{"compound": "Ga₃NAs₂", "space_group": "#119", "method": "HSE06", "calculated smallest direct gap [eV]": 0.269}
{"compound": "GeSiO4", "space_group": "Cm", "system": "Cm order with 50% unlike pairs", "method": "PBEsol", "volume [Å³ per atom]": 18.6}